When the (010) facet of Ba7B4S13 (C2/c, No. 15) is calculated with r2SCAN+rVV10, the VBM depth below vacuum is 4.6 eV.

We ran r2SCAN on Ti3GeN2 (P63/mmc, No. 194) (face: (1 0 0)) and found that its mean specific surface energy of the Wulff polyhedron is 1.83 J/m², its dominant facet family's share of the equilibrium crystal shape (ECS) area is 37 %, its flatness of the equilibrium crystal habit is 1, its elongation of the Wulff shape is 1.47, its Wulff shape sphericity Ψ is 0.93 and its formation energy at a particle size of 5 nm is -1.335 eV/atom.